{"compound": "CdSnBr4", "space_group": "C2/m, monoclinic", "method": "rev-vdW-DF2", "mean distance from the Br site to its 3 nearest neighbours [Å]": 2.908}